formula	space group	system	functional	result
O2 S3 Sb2 Sr2(010)	C2/m	O2 S3 Sb2 Sr2 termination above O2 S3 Sb2 Sr2	r2SCAN	surface energy 0.72 J/m²
C1 Ca1 O3(-111)	P-1	2 O termination above O, from the bulk band edges	r2SCAN	ionization energy 6.20 eV